Simulation summary

When the (0 0 1) face of AgTa<sub>3</sub> in C2/m is calculated with DFT (r2SCAN), the workfunction is 3.89 eV.
We ran DFT (r2SCAN) on Ir<sub>3</sub>Pd<sub>2</sub>Hg<sub>3</sub>Te<sub>6</sub> in Cmcm and found that its G is 25 GPa and its modulus of elasticity in tension is 68 GPa.
We ran the study of adsorption in HSE06+D4 (starting from r²SCAN's structures) on the (1 1 0) face of Tm<sub>2</sub>Ca<sub>3</sub>Ge<sub>3</sub>O<sub>12</sub> garnet and found that its ΔE<sub>ads</sub>(OH) at the HSE06-D4 level is 0.41 eV.
When Sc2TlB3 in P-3m1 is calculated with DFT (r2SCAN), the E<sub>form</sub> is -0.67 eV atom⁻¹.
We ran PBE0 on AuMg<sub>7</sub>Ca<sub>24</sub>O<sub>32</sub> in C2/m and found that its E<sub>form</sub> is -2.79 eV atom⁻¹.
When ReGaSi in Fdd2 is calculated with DFT (r2SCAN), the G is 122 GPa and the modulus of elasticity in tension is 309 GPa.
As measured, As2Te3 (C2/m) has a formation enthalpy of -9 kcal/mol (298 K). When beta-As<sub>2</sub>Te<sub>3</sub> is calculated with r²SCAN+D4, the E<sub>form</sub> is 0.02 eV atom⁻¹.
We ran r²SCAN+rVV10 on the (01-15) face of MoWSe<sub>2</sub>S<sub>2</sub> in P3m1 (remark: may be polar) and found that its surface energy σ is 1.16 J/m2.
We ran DFT-PBEsol on Hf<sub>4</sub>AgB<sub>6</sub>Bi in P3m1 and found that its cell volume per atom is 12.8 Å³ per atom.
When IrOs<sub>3</sub>LaAs<sub>12</sub> in R-3 is calculated with DFT (r2SCAN), the cell volume per atom is 18.5 Å³ per atom.
We ran DFT (r2SCAN) on double perovskite MoMgBa<sub>2</sub>O<sub>6</sub> and found that its G is 82 GPa and its modulus of elasticity in tension is 204 GPa.
When U<sub>3</sub>Pb<sub>2</sub>O<sub>11</sub> in Cm is calculated with DFT (r2SCAN), the crystallographic density D<sub>x</sub> is 8.36 g/cm^3, the energy above the convex hull of competing phases is -5 meV/atom and the energy of cohesion is 6.15 eV atom⁻¹.